DFT results

Hg₃STe₂ (C2, monoclinic)
functional: MACE-MPA-0 (machine-learned potential)
B_0: 16 GPa